Calculated properties

formula  space group  case  theory  atomic volume [A^3/atom]
KLi3O2  Pn-3m  -  DFT (PBEsol)  12.9
triclinic Mg$_{3}$Hf$_{4}$Zr$_{2}$N$_{3}$  P-1, no. 2  -  HISS  17.4
monoclinic In$_{2}$GaAlSb$_{2}$AsP  Cm, no. 8  -  DFT (PBEsol)  27.6
orthorhombic Ti$_{6}$Mn$_{3}$TlCd$_{2}$  Cmmm, no. 65  -  DFT (PBEsol)  15.6
monoclinic Ge$_{4}$Sn$_{2}$SiC  Pm, no. 6  -  DFT (PBEsol)  21.7
trigonal SnSi$_{6}$C  P3m1, no. 156  at 15 GPa  DFT (PBEsol)  16.5
rhombohedral Ca$_{2}$RhPt$_{3}$  R-3m, no. 166  -  DFT (r2SCAN)  18.3
monoclinic CsRbCdZn$_{2}$O$_{4}$  Cm, no. 8  -  DFT (LDA)  16.1